Computed values

gaseous GaMe3
functional: PBE0-D3(BJ)
dipole moment: 0.02 D
HOMO energy: -7.41 eV
computed HOMO-LUMO gap: 6.90 eV
zero-point energy: 279.1 kJ/mol
standard entropy at 298 K: 363 J/(mol K)
harmonic wavenumber of the strongest infrared band: 578 cm-1

gaseous HfMeF2, name: difluoro(methyl)hafnium
functional: binary-encounter-Bethe (BEB) theory on Hartree-Fock orbitals with an ωB97M-V threshold
remark: not checked against measurements; Hartree-Fock's electronic state may differ from DFT's
total electron-impact ionization cross section at 8 eV: 0.0455 Å²
total electron-impact ionization cross section at 10 eV: 0.348 Å²
total electron-impact ionization cross section at 12 eV: 0.686 Å²
total electron-impact ionization cross section at 15 eV: 1.31 Å²
total electron-impact ionization cross section at 20 eV: 2.94 Å²
total electron-impact ionization cross section at 30 eV: 5.60 Å²

gas-phase reaction WCl5(OtBu) → WCl5 + OtBu
functional: PBE0-D3(BJ)
W-O distance to the leaving ligand in the reactant: 1.788 Å
total Wiberg-Mayer bond order to the leaving ligand: 1.22
relaxed force constant of the bond that breaks: 554 N/m
Bader charge on the leaving ligand in the reactant: -0.29 e
electronic dissociation energy to unrelaxed fragments: 416 kJ/mol

(CH3)3CN* + O* -> CH3C(CH2)(CH3)N* + OH* on Mo (111)
functional: harmonic transition-state theory on r2SCAN+rVV10//rev-vdW-DF2
remark: the same calculation in rev-vdW-DF2 missed its lab check on barriers
log10 of the forward rate constant in s⁻¹ (200 °C, per site at unit coverages): 2.8
log10 of the forward rate constant in s⁻¹ (300 °C, per site at unit coverages): 4.5
log10 of the forward rate constant in s⁻¹ (400 °C, per site at unit coverages): 5.7
log10 of the backward rate constant in s⁻¹ (300 °C, per site at unit coverages): 7.2

R-stacked bilayer WSe2 sliding from the AbA BcB to the AbA CaC configuration, under -1% biaxial strain, stacking listed bottom to top, anions in uppercase
functional: DFT-LDA
remark: not checked against measurements; the LDA lacks long-range dispersion
interlayer binding energy: 12.40 meV/Å²

Cu (Fm-3m, #225), complex of an interstitial N atom and a substitutional S_Cu defect, pair at 3.36 Å in a cell of 108 lattice sites, no bridging host atoms, 6 Cu in the first shell of N
functional: DFT (r2SCAN)
change in the relaxation volume on pairing: 0.8 Å³
largest displacement of a host atom: 0.17 Å
Bader charge of N: -1.22 e
shortest N-Cu distance: 1.90 Å
Bader charge of S: -0.74 e
shortest S-Cu distance: 2.35 Å

hydrogen interstitial defect in amorphous In-Ga-Zn oxide of metal composition In:Ga:Zn = 1:1:4
functional: DD-PBE0 + transition-state theory with r2SCAN prefactors
remark: a learned potential made the glass; the activation energy is too high, to judge by measurements
standard deviation over samples of the activation energy of the defect's diffusivity (charge +1, 100 to 400 °C): 0.13 eV

Fe (Im-3m, #229), substitutional Si (Fe site) at the 1/2⟨111⟩ dislocation of edge character, 1/2⟨111⟩(110) slip system, dislocation line along ⟨112⟩, one defect every 7.0 Å along the dislocation
functional: RPBE
distance from Si to its nearest atom (at the core): 2.27 Å
Löwdin charge of Si (at the core): -0.69 e
distance of its best site from the core's centre: 0.8 Å
excess Voronoi volume of its best site in the clean core: -2.3 %